First-principles data

Crystal & Symmetry & System & Functional & Distance between Nb and its nearest neighbor Sb in the +1 charge state [Å] & off-centre displacement of the Nb atom at charge +1 [Å] & Distance between Nb and its nearest neighbor Sb in the 0 charge state [Å] & off-centre displacement of the Nb atom at charge 0 [Å] \\
\hline
GaAlSb2 & P-4m2 & Nb on Ga's site, an ordered alloy & r²SCAN+rVV10 & 2.72 & 0.06 & 2.75 & 0.04 \\